{"compound": "BeZn2CdSeTe3", "space_group": "Pm", "system": "at 2 GPa", "method": "r2SCAN", "calculated smallest direct gap [eV]": 1.396}